DFT results

| Crystal | System | Theory | Remark | Result |
|---|---|---|---|---|
| amorphous Al2O3 with 7.2 OH per nm² | reaction O-H* + WCl5 → O-WCl4* + HCl, 1.11 nm² cell | optB88-vdW//r²SCAN+rVV10 | r2SCAN+rVV10 missed its lab check on barriers; a lower path may exist; one patch of a glass that a learned potential made; the slab has a lower form | E_TS − E(separated reactants) -1.41 eV |
| Mo (110), bare | reaction [CHO2]* + Mo(CO)6 → [CHO2]Mo(CO)5* + CO at a full inhibitor layer of HCOOH (bound by HCOOH → CHO2* + ½ H2; 7.2 per nm²), A = 1.54 nm² per cell | rev-vdW-DF2//r²SCAN+rVV10 | not checked against measurements | E_TS − E(separated reactants) 1.39 eV; activation barrier from the adsorbed state 1.69 eV; ΔE_rxn (separated reactants → adsorbed products) 0.89 eV; overall reaction energy, separated reactants to separated products 0.89 eV |
| hydrogenated amorphous silicon, with 10% H (modelled as H12Si108) | reaction Si-H + HF → Si-F + H2 of one molecule with one Si-H bond, at one 1.49 Å bond picked for a low transition state, with the attacked Si bonded to H at 1.49, H at 1.49, Si at 2.30 and Si at 2.30 Å, and the leaving H to Si at 1.49 Å, the 2nd of 2 such | PBE0-D3(BJ) on r²SCAN+rVV10 geometries | barely checked against measurements; a learned potential made the glass; other bonds change too; some cells of the glass have a lower form; probably about 0.2 eV too low, to judge by coupled cluster on molecules; the highest of 2 saddles | energy of the transition state with respect to the separated reactants (free molecule and glass) 1.17 eV |
| amorphous SiO₂ with 4.1×10¹⁴ OH/cm² | reaction O-H* + HfCl4 → O-HfCl3* + HCl at a full inhibitor layer of butylphosphonic acid (bound by BuPO3H2 + OH* → PC4H10O3* + H2O; 3.4 per nm²), A = 1.45 nm² per cell | ωB97M-V//r²SCAN+rVV10 | not checked against measurements; an unconfirmed saddle; one patch of a glass that a learned potential made; the slab has a lower form | E_TS − E(separated reactants) 0.23 eV; activation barrier from the adsorbed state 2.47 eV; transition-state energy difference between the inhibited and uninhibited surfaces (inhibited − uninhibited, each at its best site) 0.95 eV |
| clean TiN(100) surface | reaction Ru(EtCp)(dmpd) → Ru(dmpd)* + EtCp* (Ru(EtCp)(dmpd) = (2,4-dimethylpentadienyl)(ethylcyclopentadienyl)ruthenium) at a full inhibitor layer of ethanol (bound by EtOH → C2H5O* + ½ H2; 6.7 per nm²), A = 1.78 nm² per cell | optB88-vdW//r²SCAN+rVV10 | not checked against measurements; a surface atom is drawn up, over an unknown barrier; from a constrained structure, not a true saddle | E_TS − E(separated reactants) 5.79 eV; activation barrier from the adsorbed state 6.52 eV; transition-state energy difference between the inhibited and uninhibited surfaces (inhibited − uninhibited, each at its best site) 5.60 eV |
| a-Si₃N₄ with 4.3 NH₂/nm² and 4.3 NH/nm² | reaction [C2H3O2]* + Ru(tmm)(CO)3 → [C2H3O2]Ru(tmm)(CO)2* + CO (Ru(tmm)(CO)3 = tricarbonyl(trimethylenemethane)ruthenium) at a full inhibitor layer of acetic acid (bound by AcOH + NH2* → C2H3O2* + NH3; 4.3 per nm²), A = 1.16 nm² per cell | HSE06-D3(BJ)//r²SCAN+rVV10 | not checked against measurements; an unconfirmed saddle; its edge-sharing tetrahedra may be unusually reactive; one patch of a glass that a learned potential made; the slab has a lower form | E_TS − E(separated reactants) 1.34 eV; activation barrier from the adsorbed state 2.02 eV |
| amorphous HfO₂ with 6.7×10¹⁴ OH/cm² | reaction O-H* + SiPh(OMe)3 → O-SiPh(OMe)2* + MeOH (SiPh(OMe)3 = trimethoxy(phenyl)silane), A = 1.19 nm² per cell | optB88-vdW//r²SCAN+rVV10 | r2SCAN+rVV10 missed its lab check on barriers; one patch of a glass that a learned potential made; the saddle covers only part of the step | E_TS − E(separated reactants) -0.95 eV |
| bare Ru(0001) | reaction HfCpCl3 → Hf(C5H5)Cl2* + Cl* (HfCpCl3 = trichloro(cyclopentadienyl)hafnium) at a full inhibitor layer of aniline (bound by aniline → C6H6N* + ½ H2; 1.9 per nm²), 1.57 nm² cell | rev-vdW-DF2//r²SCAN+rVV10 | not checked against measurements; an unconfirmed saddle; the inhibitors move aside, over an unknown barrier | E_TS − E(separated reactants) -0.54 eV; activation barrier from the adsorbed state 1.61 eV; transition-state energy difference between the inhibited and uninhibited surfaces (inhibited − uninhibited, each at its best site) 1.85 eV |
| a-SrTiO₃ | reaction Sr-O + H2O → Sr-OH + H-O of one molecule with one Sr-O bond, at a representative 2.59 Å Sr–O bond, with the attacked Sr coordinated by 7 O, and the leaving O by 1 Ti and 3 Sr at 89°, 97° and 110° to that bond | r²SCAN+rVV10 | barely checked against measurements; a learned potential made the glass; other bonds change too; probably about 0.2 eV too low, to judge by coupled cluster on molecules; the search is unsure in glasses with a metal; the attacked bond doesn't fully break | energy of the transition state with respect to the separated reactants (free molecule and glass) 0.12 eV; E_a (from the molecule's lowest state next to the bond) 0.25 eV |
| W (110), bare | reaction Zr(NMe2)4 → C8H23N4Zr* + H* (by C-H scission; Zr(NMe2)4 = tetrakis(dimethylamido)zirconium) at a full inhibitor layer of aniline (bound by aniline → C6H6N* + ½ H2; 2.0 per nm²), A = 1.48 nm² per cell | r²SCAN+rVV10 | not checked against measurements | E_TS − E(separated reactants) -0.51 eV; transition-state energy difference between the inhibited and uninhibited surfaces (inhibited − uninhibited, each at its best site) 3.27 eV; ΔE_rxn (separated reactants → adsorbed products) -1.49 eV |
| amorphous Ta₂O₅ with 4.7×10¹⁴ OH/cm² | reaction [C2H3O2]H* + Hf(NMe2)4 → [C2H3O2]Hf(NMe2)3* + HNMe2 (Hf(NMe2)4 = tetrakis(dimethylamido)hafnium) at a full inhibitor layer of acetic acid (bound by AcOH + OH* → C2H3O2* + H2O; 3.9 per nm²), less one molecule per cell,, A = 1.27 nm² per cell | r²SCAN+rVV10 | not checked against measurements; one patch of a glass that a learned potential made; the slab has a lower form | E_TS − E(separated reactants) -1.26 eV; activation barrier from the adsorbed state 0.27 eV; ΔE_rxn (separated reactants → adsorbed products) -2.99 eV; overall reaction energy, separated reactants to separated products -2.17 eV |
| porous low-k organosilicate glass (SiCOH) with two methyl groups per three Si atoms (simulated as Si₂₇C₁₈O₄₅H₅₄) | reaction Si-CH3 + H2O → Si-OH + CH4 of one molecule with one Si-CH3 bond, one site picked for a low-lying TS, d(Si–C) = 1.83 Å, attacked Si bound to 3 O + 1 C, leaving C to 3 H + 1 Si, ∠Si–C–X = 110°, 110°, 112° | PBE0-D3(BJ) on r²SCAN+rVV10 geometries | barely checked against measurements; the glass is a bond-switching model; probably about 0.2 eV too low, to judge by coupled cluster on molecules | energy of the transition state with respect to the separated reactants (free molecule and glass) 1.76 eV; E_a (from the molecule's lowest state next to the bond) 2.09 eV |
| amorphous Si₄₀C₄₄H₆₀ (SiC:H, [H] = 42 at.%) | reaction Si-C + H2O → Si-OH + H-C of one molecule with one Si-C bond, attack at Si with 1 H and 3 C nearest neighbors, breaking a typical 1.86 Å bond to C, which has 4 Si neighbors and bond angles of 95°, 104° and 109° with that bond | PBE0-D3(BJ) on r²SCAN+rVV10 geometries | barely checked against measurements; the glass is a bond-switching model; probably about 0.2 eV too low, to judge by coupled cluster on molecules | energy of the transition state with respect to the separated reactants (free molecule and glass) 2.46 eV; E_a (from the molecule's lowest state next to the bond) 2.67 eV |
| phosphosilicate glass with one P to eight Si (modelled as Si32P4O74) | reaction P-O + HCl → P-Cl + H-O of one molecule with one P-O bond, at one 1.56 Å bond picked as typical, with the attacked P bonded to 4 O, and the leaving O to 1 P and 1 Si at an angle of 144° to the bond | r²SCAN on r²SCAN+rVV10 geometries | barely checked against measurements; the glass is a bond-switching model; other bonds change too; probably about 0.2 eV too low, to judge by coupled cluster on molecules; the highest of 2 saddles; a higher saddle may lie on the way | energy of the transition state with respect to the separated reactants (free molecule and glass) 2.54 eV; E_a (from the molecule's lowest state next to the bond) 2.76 eV |
| Cu (111), bare | reaction Si(nBu)(OH)3 → Si(nBu)(OH)2* + OH* (Si(nBu)(OH)3 = butyltrihydroxysilane), A = 0.88 nm² per cell | rev-vdW-DF2//r²SCAN+rVV10 | r2SCAN+rVV10 missed its lab check on barriers | E_TS − E(separated reactants) 0.55 eV |
| amorphous TiO₂ with 4.1×10¹⁴ OH/cm² | reaction O-H* + MoO2(acac)2 → O-MoO(OH)(acac)2* (MoO2(acac)2 = bis(acetylacetonato)dioxomolybdenum), A = 1.46 nm² per cell | r²SCAN+rVV10 | this method missed its lab check on barriers; a higher saddle may lie on the way; a lower path may exist; one patch of a glass that a learned potential made | E_TS − E(separated reactants) -0.59 eV |